{"compound": "bare NiSi(010), in the setting Pnma, whose b is the shortest axis", "system": "intact adsorbed MoF6, coverage 0.89 per nm²", "method": "r2SCAN on r2SCAN+rVV10 geometries", "remark": "the thin slab distorts; the surface is metastable, as it has a lower form; partly dissociated, with a bond stretched by over 18%; at best metastable, as a reacted form is lower", "work function with the adsorbate [eV]": 5.79}
{"compound": "(2×2)-O_hcp/Ru(0001) at θ_O = 0.25", "system": "Cl atom (bonded to Si, and to Ru of the surface) of intact adsorbed SiCl4, coverage 0.99 × 10¹⁴ cm⁻²", "method": "r2SCAN on r2SCAN+rVV10 geometries", "remark": "at best metastable, as a reacted form is lower", "Bader charge of Cl (ground state) [e]": -0.71, "Bader charge of Cl (with the core hole, counting its charge) [e]": -0.12, "adsorbate's gain of Bader electrons with the core hole (which overstates the charge transfer)": 0.45}
{"compound": "electron-induced breakup of a free CH₂FCN molecule into structurally rearranged CH₂FC⁺, a neutral nitrogen atom and 2 outgoing electrons", "system": "parent molecule: fluoroacetonitrile", "method": "PBE0-D3(BJ)//ωB97X-D3(BJ)", "thermochemical threshold energy at 0 K [eV]": 15.40}
{"compound": "gas-phase dissociative ionization e⁻ + Co(CO)(NO)(SMe2) → Co(CO)(SMe2)⁺ + NO + 2 e⁻", "method": "r2SCAN-D4//ωB97X-D3(BJ)", "remark": "not checked against measurements", "thermochemical threshold energy at 0 K [eV]": 8.63}
{"compound": "SiO₂ (amorphous, dried, strained and exposed Si, free OH: 1.4/nm²)", "system": "Cl atom (bonded to Mo; Cl-Mo 2.30 Å; one of 2 alike) of intact adsorbed MoOCl4, coverage 0.69 × 10¹⁴ cm⁻²", "method": "r2SCAN on r2SCAN+rVV10 geometries", "remark": "one small patch, and a learned potential made the glass; the surface is metastable, as it has a lower form; at best metastable, as a reacted form is lower", "Bader charge of Cl (ground state) [e]": -0.41}
{"compound": "clean (110) facet of W", "system": "reaction [C4H3N]H* + MoCl5 → [C4H3N]MoCl4* + HCl at a full inhibitor layer of pyrrole (bound by pyrrole → C4H4N* + ½ H2; 4.7 per nm²), 1.48 nm² supercell, gas pressure 10 Pa", "method": "transition-state theory on optB88-vdW//r2SCAN+rVV10", "remark": "not checked against measurements; each molecule is taken to wait as the bound ion; from a constrained structure, not a true saddle; the adsorbed precursor is ionized, so this holds only at about one per cell; with estimated vibrations", "Arrhenius activation energy of the reaction from the adsorbed state (400 °C) [eV]": 1.31, "log10 of the rate constant of the reaction from the adsorbed state in s⁻¹ (400 °C)": 1.6}
{"compound": "isolated neutral Cu–Sb diatomic system", "system": "energetically lowest electronic state obtained", "method": "scalar-relativistic r2SCAN", "highest occupied orbital energy (2.2 Å apart) [eV]": -5.21}
{"compound": "Si(110) with a monolayer of H (one on each outermost Si atom)", "system": "etch step (*Si)(*SiH)2SiH + HF(g) + H2O(g) → (*Si)(*SiH)2SiF + H2(g) + H2O(g) (HF replacing H, with H2O as the proton's relay), computational cell spanning 1.25 nm² in the surface plane", "method": "transition-state theory on HSE06-D3(BJ)//r2SCAN+rVV10 with a ωB97M-V cluster correction", "remark": "r2SCAN+rVV10 missed its lab check on barriers", "log10 of the rate constant of crossing the barrier in s⁻¹ (from the adsorbed state, 25 °C)": -13.2, "log10 of the rate constant of crossing the barrier in s⁻¹ (from the adsorbed state, 250 °C)": -3.3, "log10 of the rate constant of crossing the barrier in s⁻¹ (from the adsorbed state, 600 °C)": 1.8}
{"compound": "gaseous MoCl3(NEt2)⁻", "system": "quartet, anion of: trichloro(diethylamido)molybdenum", "method": "ωB97X-D3(BJ)", "zero-point energy [eV]": 3.887}
{"compound": "freestanding Hf₀.₅Zr₀.₅O₂ membrane with (100) faces and 16 cation layers, derived from the tetragonal P42/nmc polymorph", "system": "indices defined for lattice constants 3.6, 3.6, 5.2 Å, hafnium and zirconium occupying alternate planes, nothing adsorbed", "method": "one-shot HSE06 on r2SCAN+rVV10 orbitals and geometries", "remark": "not checked against measurements", "surface energy (mean of both faces) [J/m2]": 1.26, "energy relative to the bulk monoclinic (P21/c) phase [meV per cation]": 308.1, "energy of the crystal that it was cut from relative to the bulk monoclinic (P21/c) phase [meV per cation]": 125.5}
{"compound": "gas-phase reaction Al(CH3)2F → Al(CH2)F + CH4", "method": "transition-state theory on r2SCAN-D4//PBE0-D3(BJ) with Lindemann falloff", "remark": "the same calculation in ωB97M-V missed its lab check on main-group rates", "log10 of the rate constant in s⁻¹ (300 °C, in 100 Pa of N2)": -16.5}
{"compound": "6.25 cat.% Al-doped tetragonal Hf₀.₅Zr₀.₅O₂ (P42/nmc) with 1.56% compensating plus 1.56% uncompensated vacancies on the O sites", "system": "fully relaxed, single Hf₁₅Zr₁₅Al₂O₆₂ SQS", "method": "HSE06 on r2SCAN+rVV10 geometries", "remark": "the same calculation in r2SCAN+rVV10 missed its lab check", "energy relative to the polar Pca21 phase [meV per formula unit]": 24.2}